Calculated properties

compound & case & functional & remark & result \\
\hline
Si vacancy (V_Si) near the SiO$_2$/4H-SiC(1$\bar{1}$00) interface & d = 1.1 Å into 4H-SiC (interface 2), bonds to 3 C + 1 O & TASK & one site in one model; a metastable level in HSE06; the defect moves or rebonds away from this site; includes a wider rearrangement of the stack; its rebonding leaves an atom further out short of a bond; a broken-symmetry spin state; the same calculation in HSE06 missed its lab check & 0/-1 trap level above the valence band edge of 4H-SiC 1.16 eV \\
interstitial C near the interface of Al2O3 on 4H-SiC(0001) & 0.5 Å into the amorphous Al2O3 from interface 2, the C face, (000-1), of 4H-SiC against Al2O3, bonded to 1 C + 3 Si at charge +2, bonded to 2 Al + 1 C + 1 Si at charge -4 & r²SCAN & one site in one model; a metastable level in HSE06; includes a wider rearrangement of the stack; its depth differs with its charge; the same calculation in HSE06 missed its lab check & +2/+1 trap level above the valence band edge of 4H-SiC 0.69 eV; +1/0 trap level above the valence band edge of 4H-SiC 0.25 eV \\